Computed values

Ca-Cu-Au-Ga compound Ca<sub>4</sub>Cu<sub>3</sub>AuGa<sub>2</sub> (space group Cm), ε<sub>biax</sub> = -1% in the (001) plane / PET-MAD-S 1.6 (machine-learned potential) (remark: without LO-TO splitting) / highest Γ-point phonon frequency 217 cm^-1
L-Mg<sub>2</sub>NF / GW (G₀W₀@PBEsol) / theoretical VBM–CBM gap 4.1 eV
Na2InLaIBr5 (space group P1) / DFT-r2SCAN / static dielectric constant ε<sub>0</sub> 10
scandium hafnium nitride ScHfN (space group P-6m2) / DFT-HSE06 / bulk modulus K 138 GPa
lanthanum ruthenium indium boride LaRu<sub>2</sub>In<sub>2</sub>B (space group P4/mmm) / HISS / atomic volume 18 Å3/atom
Pd-Ni compound Pd<sub>2</sub>Ni (space group I4/mmm), uniaxially strained by +3% along [001], zero transverse strain / DFT-r2SCAN / net spin moment 0.5 μB/atom
zirconium aluminum carbide Zr<sub>5</sub>AlC<sub>2</sub> (space group P-6m2) / DFT-r2SCAN / lattice parameter a 3.304 Å / lattice constant c 15.32 Å / theoretical density 5.814 g cm⁻³ / average nearest-neighbor distance 2.515 Å
hexagonal vanadium disilicide, +1.5% [11-20]/[1-100] shear strain / DFT-PBEsol (remark: without LO-TO splitting) / highest Γ-point phonon frequency 428 cm^-1
Fr2AsOCl4F (space group I4mm), -0.8% uniaxial strain along [001] / DFT-PBEsol (remark: doubtful: the cell isn't fully relaxed) / theoretical VBM–CBM gap 1.8 eV
V-Pt compound VPt (space group Pm-3m) / DFT-PBEsol / net spin moment 1.0 μB/atom
ordered Cd<sub>0.5</sub>Hg<sub>0.25</sub>Zn<sub>0.25</sub>Se (space group Cm) / SOGGA11 / lowest ω<sub>opt</sub>(Γ) (< 0 if imaginary) 33.93 cm^-1
PtPbF6 (space group R-3) / PET-MAD-S 1.6 (machine-learned potential) / atomic volume 16 Å3/atom
Ge6SiC (space group P3m1) / GFN1-xTB (tight binding) / lowest ω<sub>opt</sub>(Γ) (< 0 if imaginary) 44.20 cm^-1
half-Heusler TiRhSb / DFT-PBEsol (remark: without LO-TO splitting) / highest Γ-point phonon frequency 234 cm^-1
Sc-Mn-Fe compound Sc<sub>2</sub>Mn<sub>3</sub>Fe (space group R-3m) / DFT-PBEsol / elastic stiffness constant C<sub>13</sub> 119.3 GPa / elastic stiffness constant C<sub>33</sub> 266.1 GPa / elastic stiffness constant C<sub>44</sub> 52.44 GPa / maximum spin magnetic moment on a single atom 1.502 μ_B / VRH Poisson's ratio 0.371 / polycrystalline longitudinal sound velocity 6.059 km/s
MoSTe (space group P-6m2) / r²SCAN+D3(BJ) / lattice parameter a 3.338 Å / lattice constant c 13.25 Å / theoretical density 6.641 g cm⁻³ / average nearest-neighbor distance 2.566 Å